{"compound": "BiGaO4Sr", "space_group": "Cmcm, no. 63", "method": "HSE06", "theoretical minimum direct band gap [eV]": 3.57, "theoretical electronic band gap E_g with SOC included [eV]": 2.57, "theoretical minimum vertical band gap in the presence of SOC [eV]": 3.05}
{"compound": "INpO", "space_group": "P4/nmm, no. 129", "method": "HSE06", "theoretical minimum direct band gap [eV]": 2.94}
{"compound": "Li2TiN2", "space_group": "P-3m1", "method": "HSE06", "theoretical minimum direct band gap [eV]": 2.60, "theoretical electronic band gap E_g with SOC included [eV]": 1.89}
{"compound": "FeO8Pb2Pu", "space_group": "Cmmm, no. 65", "method": "r2SCAN+U", "theoretical minimum direct band gap [eV]": 1.40, "theoretical electronic band gap E_g with SOC included [eV]": 1.24}
{"compound": "CaI8Sr3", "space_group": "R-3m, no. 166", "method": "r2SCAN+rVV10", "theoretical minimum direct band gap [eV]": 3.91, "theoretical electronic band gap E_g with SOC included [eV]": 3.66}
{"compound": "AlCdCuS3", "space_group": "Cm, no. 8", "method": "HSE06", "theoretical minimum direct band gap [eV]": 1.93, "theoretical electronic band gap E_g with SOC included [eV]": 1.93}
{"compound": "Ca2MoO6Ti", "space_group": "P2_1/c, no. 14", "method": "HSE06", "theoretical minimum direct band gap [eV]": 1.31}
{"compound": "Ruddlesden-Popper barium orthostannate", "space_group": "I4/mmm, no. 139", "method": "GW (G0W0 from r2SCAN)", "theoretical minimum direct band gap [eV]": 5.18, "QP weight at the VBM": 0.76, "quasiparticle weight at the conduction band minimum": 0.83, "theoretical electronic band gap E_g with SOC included [eV]": 4.80, "theoretical minimum vertical band gap in the presence of SOC [eV]": 5.15}
{"compound": "C8H12N8O5", "space_group": "P-1", "method": "HSE06", "theoretical minimum direct band gap [eV]": 4.27, "theoretical electronic band gap E_g with SOC included [eV]": 4.25}
{"compound": "CuEuSScSe2", "space_group": "Cmcm, no. 63", "method": "HSE06", "theoretical minimum direct band gap [eV]": 1.35}
{"compound": "LaS4Sr2Tl", "space_group": "P2/m, no. 10", "method": "HSE06", "theoretical minimum direct band gap [eV]": 1.93, "theoretical electronic band gap E_g with SOC included [eV]": 1.23, "theoretical minimum vertical band gap in the presence of SOC [eV]": 1.92}
{"compound": "AmFrO2", "space_group": "P6_3/mmc, no. 194", "method": "HSE06", "theoretical minimum direct band gap [eV]": 1.77}
{"compound": "Rb3CeSc2S6", "space_group": "C2/m", "method": "HSE06", "theoretical minimum direct band gap [eV]": 2.66}
{"compound": "Zr2ON2", "space_group": "P1", "method": "HSE06", "theoretical minimum direct band gap [eV]": 2.91, "theoretical electronic band gap E_g with SOC included [eV]": 2.80}
{"compound": "CsHPd", "space_group": "Cmcm, no. 63", "method": "HSE06", "theoretical minimum direct band gap [eV]": 2.21, "theoretical electronic band gap E_g with SOC included [eV]": 2.14}
{"compound": "O9P3Pm", "space_group": "Cc, no. 9", "method": "r2SCAN", "remark": "4f levels left out", "theoretical minimum direct band gap [eV]": 6.41}
{"compound": "Ba5Br6GeO4", "space_group": "C2/c, no. 15", "method": "r2SCAN+rVV10", "theoretical minimum direct band gap [eV]": 4.95}
{"compound": "Cl2ErO3RbSe", "space_group": "P2_1/c, no. 14", "method": "HSE06", "remark": "4f levels left out", "theoretical minimum direct band gap [eV]": 6.02}
{"compound": "C20H16CoN6O10", "space_group": "P-1", "method": "HSE06", "theoretical minimum direct band gap [eV]": 3.95}
{"compound": "C9H16DyNaO9", "space_group": "P-1", "method": "HSE06", "remark": "4f levels left out", "theoretical minimum direct band gap [eV]": 6.54}
{"compound": "Er2O2Se (erbium oxyselenide)", "space_group": "P-3m1, no. 164", "method": "GW (G0W0 from r2SCAN)", "remark": "4f levels left out", "theoretical minimum direct band gap [eV]": 3.86, "QP weight at the VBM": 0.81, "quasiparticle weight at the conduction band minimum": 0.84}
{"compound": "Mg2MnN3", "space_group": "Cmc2_1, no. 36", "method": "r2SCAN", "theoretical minimum direct band gap [eV]": 0.73}
{"compound": "ClCuLaP", "space_group": "R-3m, no. 166", "method": "r2SCAN+rVV10", "theoretical minimum direct band gap [eV]": 1.25}
{"compound": "MgTi2O5 (magnesium dititanate)", "space_group": "Cmc2_1, no. 36", "method": "HSE06", "theoretical minimum direct band gap [eV]": 4.51, "theoretical electronic band gap E_g with SOC included [eV]": 4.49, "observed": "MgTi2O5 (Cmcm): band gap = 3.6 eV (298 K)"}
{"compound": "α-beryllium hydride", "space_group": "Ibam, no. 72", "method": "HSE06", "theoretical minimum direct band gap [eV]": 6.72, "theoretical electronic band gap E_g with SOC included [eV]": 6.72}
{"compound": "BiAuOSe", "space_group": "P21", "method": "HSE06", "theoretical minimum direct band gap [eV]": 1.85, "theoretical electronic band gap E_g with SOC included [eV]": 1.58, "theoretical minimum vertical band gap in the presence of SOC [eV]": 1.60}
{"compound": "Cl2CuRb", "space_group": "R-3m, no. 166", "method": "HSE06", "theoretical minimum direct band gap [eV]": 5.07, "theoretical electronic band gap E_g with SOC included [eV]": 4.74}
{"compound": "C12H26N2O10", "space_group": "P-1", "method": "HSE06", "theoretical minimum direct band gap [eV]": 6.50, "theoretical electronic band gap E_g with SOC included [eV]": 6.50}
{"compound": "F5Fe6O7", "space_group": "C2, no. 5", "method": "r2SCAN+U", "theoretical minimum direct band gap [eV]": 1.13}
{"compound": "Cl6InKPd", "space_group": "P312, no. 149", "method": "HSE06", "theoretical minimum direct band gap [eV]": 2.78}
{"compound": "BaCF2O3Zn", "space_group": "P6_3/m, no. 176", "method": "HSE06", "theoretical minimum direct band gap [eV]": 7.20, "theoretical electronic band gap E_g with SOC included [eV]": 7.15}
{"compound": "SrLu2O4 (strontium lutetium oxide)", "space_group": "Pnma, no. 62", "method": "HSE06", "theoretical minimum direct band gap [eV]": 5.30, "theoretical electronic band gap E_g with SOC included [eV]": 5.28, "theoretical minimum vertical band gap in the presence of SOC [eV]": 5.28}